DFT results

| Compound | Symmetry | System | Functional | Remark | Ionization potential [eV] | observed |
|---|---|---|---|---|---|---|
| SSeW | P-3m1, No. 164 | free-standing 2D crystal, 2 ML | optB88-vdW | - | 5.75 | - |
| Ge4SSeTe2 | P21/m | sheet, 2 layers | HSE06 | - | 4.66 | - |
| CdO3Sn | Pnma, No. 62 | (001) slab, d_slab = 8.3 Å | PBE | - | 6.59 | - |
| layered hexagonal AlN | - | (10-10) slab, d_slab = 14.3 Å | PBEsol | - | 4.66 | AlN (P63mc): ionisation energy 9.5 eV (air-exposed epitaxial film, unchanged after sputter and anneal, synchrotron ARUPS) |
| α-GeTe | - | (11-20) slab, d_slab = 4.2 Å | RPBE | - | 4.50 | - |
| Pb3S2Se | P-3m1, No. 164 | (11-20) slab, d_slab = 8.6 Å | LDA | - | 4.94 | - |
| Ga5InS6 | - | free-standing 2D crystal | HSE06@PBE | doubtful | 6.85 | - |
| ZrO2 | - | (101) film, about 15 Å thick | PBEsol | - | 6.82 | - |
| C2Cs2Pt | P-3m1, No. 164 | (11-20) slab, d_slab = 8.4 Å | HSE06@PBE | - | 2.87 | - |
| AlAs2Ga2P | Imm2, No. 44 | (010) slab, d_slab = 17.8 Å | HSE06@PBE | - | 5.52 | - |
| B1 PbS | - | (110) slab, d_slab = 8.3 Å | PBEsol | - | 4.62 | PbS (Fm-3m): ionisation energy 5 eV (photoemission threshold) |
| SnSSe | P3m1 | sheet, 2 layers | HSEsol | - | 6.56 | - |
| BCsSe3 | P2_1/c, No. 14 | (001) slab, d_slab = 5.9 Å | PBEsol | - | 4.58 | - |
| InGaSe2 | - | neutral Se vacancy (next to 3 Ga) in a sheet, under +2% of biaxial strain in its plane, 36-atom cell | PBEsol | doubtful | 5.46 | - |
| α-OSn | P4/nmm, No. 129 | free-standing 2D crystal, 3 ML | LDA | - | 4.43 | OSn (P4/nmm): ionisation energy 4.65 eV (film, p-type, measured in air, photoelectron spectroscopy in air) |
| Sn2BiSb3Te8 | Cm | sheet, 1 layer | HSE06@PBE | - | 4.94 | - |